hydroxylated m-HfO$_2$($\bar{1}$11) with terminal and bridging OH coverages of 2.3 and 2.3 nm⁻², Hf atom (bonded to 4 N, and to O of the surface) of intact adsorbed Hf(NEt2)4, adsorbed at a surface density of 0.57 × 10¹⁴ per cm² | PBEsol ΔSCF on r²SCAN+rVV10 geometries (remark: not checked against measurements; at best metastable, as a reacted form is lower; less sure for a transition metal in a compound) | core-level Hf 4f7/2 binding-energy shift (relative to Hf bonded to 4 N in gaseous Hf(NEt2)4): -0.19 eV
SiO$_2$(101) (α-cristobalite, 4.9 single silanols/nm²), band of the O-H stretch of hydrogen-bonded OH bonded to Si (one mode per cell) at the reacting site after the step O-H* + HfCp2Cl2 → O-Hf(C5H5)2Cl* + HCl, cell area 1.6 nm² | GGA-PBEsol (remark: not checked against measurements; the product may have lower forms; rough, from few k-points) | in-plane IR intensity per cell (x + y): 910 km/mol